crystal  space group  case  functional  remark  result
monoclinic hafnium dioxide  -  titanium replacing hafnium next to carbon replacing oxygen (Ti<sub>Hf</sub>–C<sub>O</sub>), charge +2, on the O site with 3 Hf at 2.04 to 2.14 Å, atom: C with 2 O at 1.48 to 1.50 Å, 1 Ti at 1.98 Å and 2 Hf at 2.40 to 2.76 Å, part of the defect  r2SCAN meta-GGA  -  QTAIM atomic charge of C in the ground state 0.15 e
HfC  Fm-3m  Cd migration by the vacancy mechanism, on Hf's site, paired with a vacancy of Hf  RPBE on r2SCAN geometries  not checked against measurements; a lower resting form isn't counted  vacancy–solute binding energy, positive for attraction 2.30 eV